Calculated properties

We ran HSE06@PBE on Zn6S5Se (P-4m2) and found that its calculated smallest direct gap is 3.093 eV.

We ran MACE-MPA-0 (machine-learned potential) on monoclinic BiSb<sub>3</sub>Se<sub>2</sub>Te<sub>4</sub> (Cm, monoclinic) (-1.6% biaxial strain in the (001) plane) and found that its strain energy is 1.794 meV/atom and its average in-plane stress (tensile positive) is -0.546 GPa.

We ran optB86b-vdW on tetragonal Pb<sub>2</sub>ZrTiO<sub>6</sub> (I4/m, tetragonal) and found that its hole effective mass (harmonic mean over directions) is 0.675 m_e.

When tetragonal Ga<sub>4</sub>AlAs<sub>5</sub> (I-4m2, tetragonal) (on the lattice of Ga4AlP5) is calculated with PBE, the lowest zone-centre optic mode frequency (negative when imaginary) is 55.78 cm^-1.